Calculated properties

| Formula | Space group | Functional | Magnetization M [μ_B/atom] |
|---|---|---|---|
| europium carbodiimide | Pnma, no. 62 | r²SCAN+rVV10 | 1.75 |